AM05 gives the (11-20) surface of ZrWC2 (P-6m2) (6.1 Å film) (remark: doubtful) a density of states within about 0.2 eV of the Fermi level of 0.352 states/eV per atom.
PBEsol predicts that FeB-type MnB has a density of states within about 0.2 eV of the Fermi level of 0.619 states/eV per atom, a spin polarisation near the Fermi level of 31.93 % and a largest spin moment on one atom of 1.777 μB.
PBEsol gives the (111) surface of L12 TiZn3 (Pm-3m) (8.9 Å film) a density of states within about 0.2 eV of the Fermi level of 0.806 states/eV per atom.
LDA predicts that GeCSi6(010) surface (No. 8) (5.5 Å film) (remark: doubtful: the cells may differ in a second way, such as a distortion that only some of them made, so their differences needn't come from the stated change) has a density of states within about 0.2 eV of the Fermi level of 0.271 states/eV per atom.
PBEsol gives FeB-type YPt(100) surface (10.4 Å film) a density of states within about 0.2 eV of the Fermi level of 0.660 states/eV per atom.
optB86b-vdW predicts that a thin (100)-oriented layer of NiGe (about 8 Å thick, with Al for the outermost Ge) has a density of states within about 0.2 eV of the Fermi level of 0.549 states/eV per atom.
PBEsol predicts that BaCu2Ga (No. 166) has a density of states within about 0.2 eV of the Fermi level of 0.515 states/eV per atom and a mean Fermi velocity of 5.745 10⁵ m/s.
PBEsol gives a (10-10) slab of niccolite (NiAs) (15.6 Å film) a density of states within about 0.2 eV of the Fermi level of 0.584 states/eV per atom.